Computed values

HSEsol run on chalcopyrite SnZnSb2 finished: calculated smallest valence-to-conduction band gap at the same k-point = 0.426 eV; vs experimental value: band gap 0.4 eV (chalcopyrite, 298 K)